Simulation summary

r2SCAN+rVV10 run on LiCoCl₃ in Cmc2₁, #36, NM calculation (remark: doubtful: it includes the strain energy of another functional's geometry) finished: total energy with respect to the ferromagnetically initialised solution = 2124 meV per Co atom
HSE06 hybrid DFT run on rock-salt YP in Fm-3m finished: density of states within about 0.2 eV of the Fermi energy = 0.052 states/eV per atom